DFT results

With ωB97M-V/SMD//B3LYP-D4, we obtain for acid hydrolysis of the Zr–O bond in the ZrO2 cluster model Zr(OH)F2-OZr(OH)3 by aqueous H3O⁺ (3 extra explicit H2O, [etchant] = 1 M, hydrolysis pathway) (remark: this method missed its lab check; the change with temperature is unreliable; the metal has fewer neighbors than in many solids, so may react far more easily than its film; the metal may hold too few waters; ωB97M-V's barriers on metals are below measured ones; forms with a further bridge, which can be much lower, were left out) an activation free energy at 80 °C (largest rise from the reactants or any earlier minimum) of 57.8 kJ mol⁻¹, a log10 of the Eyring rate constant per bond (s⁻¹) at 80 °C and 1 M etchant of 4.3, an activation free energy at 160 °C (largest rise from the reactants or any earlier minimum) of 59.0 kJ mol⁻¹ and a log10 of the Eyring rate constant per bond (s⁻¹) at 160 °C and 1 M etchant of 5.8.
Calculations on the aqueous cleavage of the Si-N bond of Si(OPO(OH)2)(OH)2-NHSiH3 (a cluster model of nitride in phosphoric acid) by H2PO4⁻ (3 additional explicit water molecules, 1 M etchant, associative mechanism) with ωB97M-V/SMD//B3LYP-D4 (remark: this method missed its lab check; the change with temperature is unreliable; ωB97M-V's Si-N barriers are far below those from measured etch rates) yield an activation free energy at 80 °C (largest rise from the reactants or any earlier minimum) of 35.6 kJ mol⁻¹, a log10 of the Eyring rate constant per bond (s⁻¹) at 80 °C and 1 M etchant of 7.6, an activation free energy at 160 °C (largest rise from the reactants or any earlier minimum) of 37.1 kJ mol⁻¹ and a log10 of the Eyring rate constant per bond (s⁻¹) at 160 °C and 1 M etchant of 8.5.
Calculations on the aqueous cleavage of the Si-O bond of SiF-O at a corner of the cube Si8O12, whose other corners bear H (a cluster model of SiO2) by HF2⁻ (3 further explicit waters, etchant at 1 mol/L, associative path) with ωB97M-V/SMD//B3LYP-D4 (remark: this method missed its lab check; the change with temperature is unreliable) yield an activation free energy at 80 °C (largest rise from the reactants or any earlier minimum) of 53.9 kJ mol⁻¹ and a log10 of the Eyring rate constant per bond (s⁻¹) at 80 °C and 1 M etchant of 4.9.
With ωB97M-V/SMD//B3LYP-D4, we obtain for the aqueous cleavage of the Si-O bond of Si(OH)3-OSi(OH)2F (a cluster model of SiO2) by F⁻ (3 further explicit waters, etchant at 1 mol/L, associative path) (remark: this method missed its lab check; the change with temperature is unreliable) an activation free energy at 80 °C (largest rise from the reactants or any earlier minimum) of 54.1 kJ mol⁻¹ and a log10 of the Eyring rate constant per bond (s⁻¹) at 80 °C and 1 M etchant of 4.9.
With ωB97M-V/SMD//B3LYP-D4, we obtain for the aqueous oxidation of the Ge-H bond of GeH2(SiH3)-H (a cluster model of SiGe) by H2O2 with F⁻ (3 further explicit waters, etchant at 1 mol/L, its parts already together, one-step oxidation) (remark: this method missed its lab check; the change with temperature is unreliable; B3LYP-D4 and ωB97M-V disagree, so the saddle may be misplaced; probably too high, as this functional overestimates saddles with a long O-O bond; ωB97M-V's barriers for Ge and SiGe are far above those from measured etch rates) an activation free energy at 80 °C (largest rise from the reactants or any earlier minimum) of 172.3 kJ mol⁻¹ and a common logarithm of the transition-state theory (TST) rate per bond per second with 1 molar pre-associated etchant at 80 °C of -12.6.
Calculations on the aqueous oxidation of the Ge-Ge bond of Ge(OH)2-Ge on an edge of a ten-atom cage cut from germanium and capped with H, as on a (100) face (a cluster model of germanium) by peracetic acid (3 extra explicit H2O, [etchant] = 1 M, multistep oxidation pathway) with ωB97M-V/SMD//B3LYP-D4 (remark: this method missed its lab check; the change with temperature is unreliable; B3LYP-D4 and ωB97M-V disagree, so the saddle may be misplaced; probably too high, as this functional overestimates saddles with a long O-O bond; ωB97M-V's barriers for Ge and SiGe are far above those from measured etch rates) yield an activation free energy at 80 °C (largest rise from the reactants or any earlier minimum) of 109.9 kJ mol⁻¹ and a log10 of the Eyring rate constant per bond (s⁻¹) at 80 °C and 1 M etchant of -3.4.
With ωB97M-V/SMD//B3LYP-D4, we obtain for the aqueous cleavage of the Ga-O bond of Ga(OH)2(H2O)-OIn(OH)2(H2O) (a cluster model of an oxide of In, Ga, Zn or Sn, such as IGZO or ITO) by oxalic acid (3 further explicit waters, etchant at 1 mol/L, a path on which the metal first binds the new group) (remark: this method missed its lab check; the change with temperature is unreliable; the metal has fewer neighbors than in many solids, so may react far more easily than its film; the metal may hold too few waters; ωB97M-V's barriers on metals are below measured ones; forms with a further bridge, which can be much lower, were left out) an activation free energy at 80 °C (largest rise from the reactants or any earlier minimum) of 54.1 kJ mol⁻¹ and a log10 of the Eyring rate constant per bond (s⁻¹) at 80 °C and 1 M etchant of 4.9.
With ωB97M-V/SMD//B3LYP-D4, we obtain for Si–Ge bond oxidation by peracetic acid in water (Si(OH)F2–GeH3 cluster model of SiGe) (3 extra explicit H2O, [etchant] = 1 M, multistep oxidation pathway) (remark: this method missed its lab check; the change with temperature is unreliable; ωB97M-V's barriers for Ge and SiGe are far above those from measured etch rates) an activation free energy at 80 °C (largest rise from the reactants or any earlier minimum) of 74.5 kJ mol⁻¹ and a log10 of the Eyring rate constant per bond (s⁻¹) at 80 °C and 1 M etchant of 1.8.
Calculations on the aqueous oxidation of the Si-Si bond of Si(OH)-Si at a corner of a ten-atom cage cut from silicon and capped with H, as on a (111) face (a cluster model of silicon) by H2O2 with F⁻ (3 more explicit waters, c(etchant) = 1 mol/L, etchant preassembled, oxidation in multiple steps) with ωB97M-V/SMD//B3LYP-D4 (remark: this method missed its lab check; the change with temperature is unreliable) yield an activation free energy at 80 °C (largest rise from the reactants or any earlier minimum) of 84.3 kJ mol⁻¹ and a common logarithm of the transition-state theory (TST) rate per bond per second with 1 molar pre-associated etchant at 80 °C of 0.4.
With ωB97M-V/SMD//B3LYP-D4, we obtain for the aqueous-phase hydrolysis of the Ti-O linkage by water in the TiF3-OTi(OH)3 cluster representing TiO2 (hydrolytic cleavage in neat water with 3 additional explicit waters) (remark: this method missed its lab check; the change with temperature is unreliable; the metal has fewer neighbors than in many solids, so may react far more easily than its film; the metal may hold too few waters; ωB97M-V's barriers on metals are below measured ones; forms with a further bridge, which can be much lower, were left out) an activation free energy at 80 °C (largest rise from the reactants or any earlier minimum) of 49.4 kJ mol⁻¹, a log10(k_Eyring/s⁻¹) per bond at 80 °C in pure water of 5.6, an activation free energy at 160 °C (largest rise from the reactants or any earlier minimum) of 50.9 kJ mol⁻¹ and a log10(k_Eyring/s⁻¹) per bond at 160 °C in pure water of 6.8.
Calculations on the Si(OH)3-OAs(OH)2 + H2PO4⁻ reaction in water (Si–O cleavage, cluster model of arsenic-doped oxide) (3 additional explicit water molecules, 1 M etchant, associative mechanism) with ωB97M-V/SMD//B3LYP-D4 (remark: this method missed its lab check; the change with temperature is unreliable) yield an activation free energy at 80 °C (largest rise from the reactants or any earlier minimum) of 68.1 kJ mol⁻¹, a log10 of the Eyring rate constant per bond (s⁻¹) at 80 °C and 1 M etchant of 2.8, an activation free energy at 160 °C (largest rise from the reactants or any earlier minimum) of 84.8 kJ mol⁻¹ and a log10 of the Eyring rate constant per bond (s⁻¹) at 160 °C and 1 M etchant of 2.7.
Calculations on the cleavage of the Si–N bond of the silicon nitride cluster model Si(NH2)3-NH2 by H3PO4 in aqueous solution (6 additional explicit water molecules, 1 M etchant, associative mechanism) with ωB97M-V/SMD//B3LYP-D4 (remark: this method missed its lab check; the change with temperature is unreliable; ωB97M-V's Si-N barriers are far below those from measured etch rates) yield an activation free energy at 80 °C (largest rise from the reactants or any earlier minimum) of 38.9 kJ mol⁻¹, a log10 of the Eyring rate constant per bond (s⁻¹) at 80 °C and 1 M etchant of 7.1, an activation free energy at 160 °C (largest rise from the reactants or any earlier minimum) of 36.3 kJ mol⁻¹ and a log10 of the Eyring rate constant per bond (s⁻¹) at 160 °C and 1 M etchant of 8.6.